{"compound": "SiO2/4H-SiC structure with polar interfaces", "system": "Si atom (bonded to 3 O at 1.64 to 1.67 Å and 1 Si at 2.63 Å; 1.3 Å from the defect's centre; 3.6 Å into the amorphous SiO2 from the interface at the C face (000-1) of 4H-SiC) at an O vacancy (charge 0; 2.5 Å into the amorphous SiO2 from the interface at the C face (000-1) of 4H-SiC) in a stack", "method": "PBEsol ΔSCF on HSE06 geometries", "remark": "atoms' shifts narrowly missed their lab check; one small model of the interface; the frozen core made Si's shifts 12% too large in test molecules", "defect-induced shift in the Si 2p binding energy of the same atom [eV]": -0.81, "initial-state term of ΔE_B(Si 2p) relative to the same atom in the defect-free model [eV]": 0.00, "final-state (screening) contribution to the Si 2p binding energy shift relative to the same atom in the defect-free structure [eV]": -0.81}